At the r2SCAN level, CaNiCu4 (space group P-6m2) shows a D(E) averaged from about 0.2 eV below to about 0.2 eV above E_F of 0.349 states/eV per atom, an orientationally averaged unscreened plasma frequency of 4.934 eV, an ω_p (basal plane) of 4.845 eV, a free-carrier plasma energy in the c direction of 5.106 eV, a (ρλ)_avg over directions of 13.37 10⁻¹⁶ Ω m² and a basal-plane resistivity scaling figure of merit (ρ_0λ) of 14.30 10⁻¹⁶ Ω m².
According to r2SCAN+SOC, Hf2ZnGa (space group Fm-3m) has a D(E) averaged from about 0.2 eV below to about 0.2 eV above E_F of 0.768 states/eV per atom and a mean magnitude of the group velocity on the Fermi surface of 3.875 10⁵ m/s.
According to HSE06, WVSiGe (space group Pmm2) (using the WTiSiGe cell parameters) has a D(E) averaged from about 0.2 eV below to about 0.2 eV above E_F of 0.499 states/eV per atom.
At the HSE12s level, VPt (space group P4/mmm) (+3% isotropic strain within the (100) plane) shows a D(E) averaged from about 0.2 eV below to about 0.2 eV above E_F of 0.477 states/eV per atom, a mean magnitude of the group velocity on the Fermi surface of 6.499 10⁵ m/s, a strain energy E_s of 48.14 meV/atom and a mean in-plane stress σ_∥ (positive = tensile) of 17.57 GPa.
At the optB88-vdW level, HfRu2P2 (space group I4/mmm) shows a D(E) averaged from about 0.2 eV below to about 0.2 eV above E_F of 0.355 states/eV per atom.
At the LDA (VWN) level, Ti2InSb3 (space group P-4m2) shows a D(E) averaged from about 0.2 eV below to about 0.2 eV above E_F of 0.569 states/eV per atom.
At the r2SCAN+SOC level, TiNbRu6 (space group P4/mmm) shows a D(E) averaged from about 0.2 eV below to about 0.2 eV above E_F of 1.141 states/eV per atom.
At the LDA level, MnNb (space group Pm-3m) shows a D(E) averaged from about 0.2 eV below to about 0.2 eV above E_F of 0.366 states/eV per atom, a mean magnitude of the group velocity on the Fermi surface of 5.960 10⁵ m/s, a Hill-averaged shear modulus G_H of 93.56 GPa, an isotropic Young's modulus in the Voigt–Reuss–Hill (VRH) scheme of 250.2 GPa, a C11 of 477.2 GPa and a C12 of 146.0 GPa.
At the r2SCAN+SOC level, ordered Ba0.5Sr0.5IrGe3 (space group Amm2) shows a D(E) averaged from about 0.2 eV below to about 0.2 eV above E_F of 0.358 states/eV per atom.
At the HSE06 level, Zr3W2 (space group I4/mmm) (using the Ta3W2 cell parameters) shows a D(E) averaged from about 0.2 eV below to about 0.2 eV above E_F of 1.035 states/eV per atom.
At the SCAN level, SrAlSn (space group P-6m2) shows a D(E) averaged from about 0.2 eV below to about 0.2 eV above E_F of 0.367 states/eV per atom and a mean magnitude of the group velocity on the Fermi surface of 6.731 10⁵ m/s.
According to PBEsol, TiMoNbIr (space group F-43m) has a D(E) averaged from about 0.2 eV below to about 0.2 eV above E_F of 0.645 states/eV per atom, a mean magnitude of the group velocity on the Fermi surface of 3.050 10⁵ m/s, a Hill-averaged shear modulus G_H of 104.6 GPa, an isotropic Young's modulus in the Voigt–Reuss–Hill (VRH) scheme of 274.1 GPa, a C11 of 415.8 GPa and a C12 of 154.6 GPa.